Computed values

amorphous InGaZnO4 (cooled at 3 K/ps), O atom (of a hydroxyl; neighbours In at 2.19 Å (which has 6 O), In at 2.21 Å (6 O), In at 2.26 Å (6 O); H at 1.021 Å; 1.02 Å from the defect) at interstitial H (charge +1; as a hydroxyl; nearest metals Ga at 2.5 Å, Ga at 2.6 Å, In at 2.6 Å, In at 2.7 Å and In at 2.7 Å), 1 eV broadening, energy scale calibrated to ZnO's measured peak by r2SCAN with a full core hole (remark: not checked against measurements; a learned potential made the glass) => peak absorption cross section at the oxygen K edge (1st peak out of 2) 0.65 Mb, O K-edge XANES peak height (absolute cross section, 2nd of 2 peaks) 1.43 Mb